Computed values

We ran PBE on Pt₂Si (111) in Fm3̄m, #225 and found that its work function is 4.90 eV. When Pt2Si (I4/mmm) is measured, the work function is 5.6 eV.